Simulation summary

According to r2SCAN meta-GGA, NbVPd4 (C2/m) has a ⟨V_Bader⟩(Nb) of 13.1 Å³, a ⟨V_Bader⟩(V) of 10.5 Å³ and a ⟨V_Bader⟩(Pd) of 16.7 Å³. At the r2SCAN meta-GGA level, Ba2Al3Si2 (C2/m) shows a ⟨V_Bader⟩(Ba) of 29.1 Å³, a ⟨V_Bader⟩(Al) of 18.9 Å³ and a ⟨V_Bader⟩(Si) of 36.0 Å³. According to r2SCAN meta-GGA, Cu3Al (R-3m) has a ⟨V_Bader⟩(Cu) of 13.3 Å³ and a ⟨V_Bader⟩(Al) of 8.8 Å³. According to r2SCAN+rVV10, Rb2USe3S (Immm) has a ⟨V_Bader⟩(Rb) of 29.6 Å³, a ⟨V_Bader⟩(U) of 18.1 Å³, a ⟨V_Bader⟩(Se) of 41.6 Å³ and a ⟨V_Bader⟩(S) of 29.6 Å³.